Computed values

With transition-state theory on r2SCAN+rVV10 (no better than guessing on published processes), we obtain for the initial uptake of (benzene)(1,3-cyclohexadiene)ruthenium after the inhibitor bis(dimethylamino)dimethylsilane (100 Pa; a full layer wherever it stays) on bare Ru(0001) vs. a-SiO₂ (4.1 OH/nm²) (under 10 Pa of precursor) (remark: this method missed its lab check on sticking probabilities; first steps on ideal surfaces, not a film's selectivity; one patch of a glass that a learned potential made; the limits are for a further step that takes 1 s or no time; the slab has a lower form; this approach missed its lab check on selectivity; uptake on Ru(0001) may be too high; uptake on SiO2 is rough) a lower bound on the orders of magnitude by which uptake is faster on Ru(0001) than on SiO₂ at 150 °C of 18.5, a lower bound on the orders of magnitude by which uptake is faster on Ru(0001) than on SiO₂ at 250 °C of 15.0, a lower bound on the orders of magnitude by which uptake is faster on Ru(0001) than on SiO₂ at 350 °C of 12.6, an upper limit of log10(R_Ru(0001)/R_SiO₂) for uptake at 150 °C of 23.0, an upper limit of log10(R_Ru(0001)/R_SiO₂) for uptake at 250 °C of 21.3 and an upper limit of log10(R_Ru(0001)/R_SiO₂) for uptake at 350 °C of 20.2.